[DFT (r2SCAN)] GeSi2O6 (No. 15): depth of the self-trapped hole's level = 2.15 eV, hole self-trapping energy = 0.705 eV
[r2SCAN+rVV10] KRe2O4F7 (P2/c): depth of the self-trapped hole's level = 2.11 eV, hole self-trapping energy = 0.79 eV
[DFT (r2SCAN)] L-Mg2NF: depth of the self-trapped hole's level = 1.25 eV, hole self-trapping energy = 0.32 eV, hole hopping barrier = 0.04 eV
[DFT (r2SCAN)] CaAl2SiN4 (No. 121): depth of the self-trapped hole's level = 1.33 eV, hole self-trapping energy = 0.48 eV
[r2SCAN+rVV10] orthorhombic MgSiN2 (Pna21): depth of the self-trapped hole's level = 0.72 eV, hole self-trapping energy = 0.11 eV
[DFT (r2SCAN)] LiLa(CN2)2 (P21/m): depth of the self-trapped hole's level = 1.12 eV, hole self-trapping energy = 0.36 eV
[DFT (r2SCAN)] MgAl2O4 spinel (Fd-3m): depth of the self-trapped hole's level = 2.09 eV, hole self-trapping energy = 0.672 eV
[DFT (r2SCAN)] wolframite-type scandium tantalate (No. 13): depth of the self-trapped hole's level = 1.75 eV, hole self-trapping energy = 0.59 eV